Computed values

According to DFT-PBE, rhombohedral Ti3V2CN4 (space group No. 166) (+2.4% uniaxial strain along [11-20]) has a density of states within about 0.2 eV of the Fermi level of 0.498 states/eV per atom. At the PW91 level, tetragonal magnesium dioxide (space group No. 136) shows a density of states within about 0.2 eV of the Fermi level of 1.653 states/eV per atom. According to DFT-PBEsol, monoclinic Pt3Zn3Ge2 (space group No. 6) (-1.6% biaxial strain in the (001) plane) has a density of states within about 0.2 eV of the Fermi level of 0.313 states/eV per atom, an energy relative to the unstrained cell of 2.503 meV/atom and a mean in-plane stress, positive in tension of -1.669 GPa. At the WC level, monoclinic CoPtCu2 (space group No. 10) shows a density of states within about 0.2 eV of the Fermi level of 0.992 states/eV per atom, a mean Fermi velocity of 2.803 10⁵ m/s, a spin polarisation near the Fermi level of -56.44 % and a largest spin moment on one atom of 1.705 μB.